Co2NiCu (space group P4mm) | HISS | density of electronic states g(E) within roughly 0.2 eV on either side of the Fermi level 0.341 states/eV per atom | electron spin polarization in an energy window around EF -45.80 % | highest spin magnetic moment among all atomic sites 2.146 Bohr magnetons
CaCo2Pb2 (space group I4/mmm) | r2SCAN meta-GGA | bulk modulus 74 GPa
ordered InZrSe1.5S1.5 (space group Pm) | r2SCAN meta-GGA | volume 24.7 A^3/atom
Ag2CdSnSe3Te (space group Ama2) | HLE17 | calculated electronic band gap 0.00 eV